Within SCAN+rVV10, orthorhombic CrIrTe (Cmcm, orthorhombic) (at a pressure of 6 GPa) is found to have a reflectance R at λ = 589 nm of 54.77 %, a 589 nm refractive index of 5.199, an optical extinction coefficient at a wavelength of 589 nm of 2.748, a 193 nm refractive index of 1.499 and an optical extinction coefficient at a wavelength of 193 nm of 2.039. Within PBEsol, hexagonal ReNi₇ (P6̄m2, hexagonal) is found to have a reflectance R at λ = 589 nm of 69.22 %, a 589 nm refractive index of 3.350, an optical extinction coefficient at a wavelength of 589 nm of 4.962, a 193 nm refractive index of 1.689 and an optical extinction coefficient at a wavelength of 193 nm of 1.925. Within BEEF-vdW, tetragonal K₂BaPtO₄ (I4̄m2, tetragonal) is found to have a reflectance R at λ = 589 nm of 8.699 %, a 589 nm refractive index of 1.637, an optical extinction coefficient at a wavelength of 589 nm of 0.467, a 193 nm refractive index of 2.176 and an optical extinction coefficient at a wavelength of 193 nm of 1.479. Within r2SCAN, tetragonal TaMoN (P4/nmm, tetragonal) (remark: doubtful: two programs disagree under PBEsol) is found to have a reflectance R at λ = 589 nm of 48.85 %, an optical extinction coefficient at a wavelength of 589 nm of 2.639 and an optical extinction coefficient at a wavelength of 193 nm of 2.784. tetragonal CaAgTe₂ (P4/mmm, tetragonal) was studied in PBEsol, where its reflectance R at λ = 589 nm equals 22.71 %, its 589 nm refractive index equals 2.335, its optical extinction coefficient at a wavelength of 589 nm equals 0.980, its 193 nm refractive index equals 1.491 and its optical extinction coefficient at a wavelength of 193 nm equals 1.981. Within PBEsol, tetragonal TaRu (uniaxially strained by +0.75% along [001]) is found to have a reflectance R at λ = 589 nm of 53.39 %, a 589 nm refractive index of 4.293, an optical extinction coefficient at a wavelength of 589 nm of 2.971, a 193 nm refractive index of 1.331 and an optical extinction coefficient at a wavelength of 193 nm of 3.204. Within HSE06+BSE, rhombohedral CdSc₂SnO₆ (R3, rhombohedral) (uniaxially strained by +0.5% along [0001]) is found to have a reflectance R at λ = 589 nm of 14.22 % and a 589 nm refractive index of 2.211. Experimentally, AgAlSe2 (chalcopyrite, I-42d) has a refractive index of 2.47. Within r2SCAN+D4, AgAlSe2 (Amm2) is found to have a reflectance R at λ = 589 nm of 22.06 %, a 589 nm refractive index of 2.746, an optical extinction coefficient at a wavelength of 589 nm of 0.246, a 193 nm refractive index of 2.216 and an optical extinction coefficient at a wavelength of 193 nm of 1.916. trigonal CoAg₂Cu₃Sn₆ (P3m1, trigonal) was studied in r2SCAN, where its reflectance R at λ = 589 nm equals 69.48 %, its 589 nm refractive index equals 2.549, its optical extinction coefficient at a wavelength of 589 nm equals 4.562, its 193 nm refractive index equals 0.891 and its optical extinction coefficient at a wavelength of 193 nm equals 1.947. Pd7PbSb2 (Fmmm) was studied in r2SCAN-L, where its reflectance R at λ = 589 nm equals 60.67 %, its 589 nm refractive index equals 2.273, its optical extinction coefficient at a wavelength of 589 nm equals 3.522, its 193 nm refractive index equals 1.239 and its optical extinction coefficient at a wavelength of 193 nm equals 1.617. tetragonal In₄Al₂Sb₃As₃ (P4̄m2, tetragonal) (ε_biax = -2.4% in the (001) plane) was studied in PBEsol, where its reflectance R at λ = 589 nm equals 40.48 %, its 589 nm refractive index equals 4.149, its 193 nm refractive index equals 0.842 and its optical extinction coefficient at a wavelength of 193 nm equals 2.142. Within HSE06+BSE, tetragonal YAlO₂S (P4mm, tetragonal) (ε_biax = -3.6% in the (001) plane) is found to have a reflectance R at λ = 589 nm of 14.96 % and a 589 nm refractive index of 2.262. In3B3PSb5 (Pmm2) was studied in PBEsol, where its reflectance R at λ = 589 nm equals 72.75 %, its 589 nm refractive index equals 3.167, its optical extinction coefficient at a wavelength of 589 nm equals 5.396 and its optical extinction coefficient at a wavelength of 193 nm equals 2.325. CuAu-type InGaAs₂ was studied in PBEsol, where its reflectance R at λ = 589 nm equals 41.10 %, its 589 nm refractive index equals 3.877, its optical extinction coefficient at a wavelength of 589 nm equals 1.595, its 193 nm refractive index equals 0.981 and its optical extinction coefficient at a wavelength of 193 nm equals 2.411. Within PBEsol, stannite Cu₂HgSnS₄ is found to have a reflectance R at λ = 589 nm of 28.27 %, a 589 nm refractive index of 2.902, an optical extinction coefficient at a wavelength of 589 nm of 0.978, a 193 nm refractive index of 2.018 and an optical extinction coefficient at a wavelength of 193 nm of 1.781. rhombohedral Al₃B₄N₆As (R3m, rhombohedral) was studied in PBEsol, where its reflectance R at λ = 589 nm equals 11.10 %, its 589 nm refractive index equals 1.965, its optical extinction coefficient at a wavelength of 589 nm equals 0.224, its 193 nm refractive index equals 2.761 and its optical extinction coefficient at a wavelength of 193 nm equals 1.177. Within r2SCAN+rVV10, trigonal Ni₂MoS₂Se₄ (P3m1, trigonal) is found to have a reflectance R at λ = 589 nm of 37.32 %, a 589 nm refractive index of 3.002, an optical extinction coefficient at a wavelength of 589 nm of 1.772, a 193 nm refractive index of 1.629 and an optical extinction coefficient at a wavelength of 193 nm of 1.877. BF2 (Fm-3m) was studied in r2SCAN+rVV10, where its reflectance R at λ = 589 nm equals 4.701 %, its 589 nm refractive index equals 1.552, its optical extinction coefficient at a wavelength of 589 nm equals 0.039, its 193 nm refractive index equals 1.830 and its optical extinction coefficient at a wavelength of 193 nm equals 0.216. Ta2Mn3Co (R-3m) was studied in r2SCAN, where its reflectance R at λ = 589 nm equals 60.49 %, its 589 nm refractive index equals 3.561, its optical extinction coefficient at a wavelength of 589 nm equals 3.905, its 193 nm refractive index equals 1.295 and its optical extinction coefficient at a wavelength of 193 nm equals 2.494. SrGaP2O8 (C2/m) was studied in r2SCAN, where its reflectance R at λ = 589 nm equals 2.743 %, its 589 nm refractive index equals 1.324, its optical extinction coefficient at a wavelength of 589 nm equals 0.210, its 193 nm refractive index equals 1.778 and its optical extinction coefficient at a wavelength of 193 nm equals 0.002. Within revTPSS, tetragonal SrCoHgGa₂ (P4/mmm, tetragonal) is found to have a reflectance R at λ = 589 nm of 56.00 %, an optical extinction coefficient at a wavelength of 589 nm of 3.365, a 193 nm refractive index of 0.942 and an optical extinction coefficient at a wavelength of 193 nm of 1.886. cubic Rb₂CsYF₆ (Fm3̄m, cubic) was studied in r2SCAN, where its reflectance R at λ = 589 nm equals 3.177 %, its 589 nm refractive index equals 1.434, its optical extinction coefficient at a wavelength of 589 nm equals 0.000, its 193 nm refractive index equals 1.579 and its optical extinction coefficient at a wavelength of 193 nm equals 0.022. Within r2SCAN, tetragonal Ti₂Ni₂In (P4/mbm, tetragonal) is found to have a reflectance R at λ = 589 nm of 57.54 %, a 589 nm refractive index of 3.344, an optical extinction coefficient at a wavelength of 589 nm of 3.554, a 193 nm refractive index of 1.425 and an optical extinction coefficient at a wavelength of 193 nm of 2.157. Within rSCAN, Sb3Al5PAs7 (Pm) is found to have a reflectance R at λ = 589 nm of 40.91 %, a 589 nm refractive index of 3.849, an optical extinction coefficient at a wavelength of 589 nm of 1.595, a 193 nm refractive index of 1.242 and an optical extinction coefficient at a wavelength of 193 nm of 2.379.